We ran r²SCAN with a full core hole on an O atom (neighbours Ga at 1.89 Å (which has 4 O), Zn at 1.95 Å (4 O), In at 2.30 Å (6 O), In at 2.50 Å (5 O); 3.98 Å from the defect) at an O vacancy (charge +2; the missing O was bonded to 3 In and 1 Zn; nearest metals In at 2.1 Å, Zn at 2.2 Å, In at 2.4 Å, In at 2.9 Å and Ga at 3.0 Å) in amorphous InGaZnO4 (remark: such values missed their lab check; a learned potential made the glass) and found that its shift of the onset of the O K-edge absorption (relative to the same atom without the defect) is -0.67 eV and its shift of the centroid of the O K-edge absorption (relative to the same atom without the defect) is -0.37 eV.